formula, space group, case, theory, result
Ga1 O3 Sc1, "Pnma, No. 62", -, HSE06 with spin-orbit coupling, computed band gap 5.39 eV
InNbO3, R3m, -, DFT-r2SCAN, net magnetic moment 0.00 μB per atom
(301) As1 Co3 Ga2 Ta2 W1 surface, "C222, No. 21", spin-restricted, DFT-r2SCAN, surface energy 2.74 J/m²
c-Zr3N4, I-43d, "ion: Cu, by: interstitial, directions: 1", a learned potential (on structures that it relaxed and DFT didn't), "migration barrier for interstitial Cu along the easiest path, by a learned potential 1.68 eV"
Ba1 O6 Ta2, "Fm-3m, No. 225", -, DFT-r2SCAN, bulk modulus 216 GPa
As4 Be1 Mg1 Si2, "I-4, No. 82", -, DFT-r2SCAN, density 3.82 g/cm³; energy above competing phases 47 meV/atom; cohesive energy 3.60 eV/atom
O10 Ru2 Ta3, "P4_2/mnm, No. 136", -, DFT-r2SCAN, density 8.86 g/cm³; energy above competing phases 38 meV/atom; cohesive energy 6.75 eV/atom; states at Fermi level 0.17 per eV per atom
Al1 I5 Nb1 Te2, "C2/m, No. 12", H at an interstitial site, "r2SCAN+rVV10, against HSE06's band edges", formation energy of interstitial H⁺ at the valence-band top 1.17 eV